HSE06 ΔSCF on r2SCAN geometries predicts that the (Bi_Ge–F_i) defect complex in diamond-cubic germanium (at the measured lattice, charge 0, atom: Bi with 4 Ge at 2.68 to 2.80 Å, part of the defect) (remark: such values missed their lab check, which had only other elements; one k-point can split like atoms by about 0.3 eV; the frozen core may make Bi's shifts too large) has a Bi 4f core-level shift with respect to Bi_Ge in the +1 charge state of -0.49 eV.